Q: What does LAK give for ZrAgScSe4 (space group Imma) (remark: doubtful: it includes the strain energy of another functional's geometry)?
A: The E_f is -1.4 eV atom⁻¹.

Q: What does vdW-DF2 give for Co7Ti (space group Fm-3m) ((001) in-plane biaxial strain of -0.75%)?
A: The net magnetic moment μ is 0.9 Bohr magnetons per atom.

Task: estimate the WC result for GaZnTi2 (space group P4/mmm) (biaxially strained by +3.6% in the (001) plane, cell otherwise fixed) (remark: doubtful).
Answer: Fermi-surface average of vF 2.266 10⁵ m/s

Q: What does r2SCAN give for V2CSb (space group P63/mmc)?
A: The volume is 14 A^3/atom.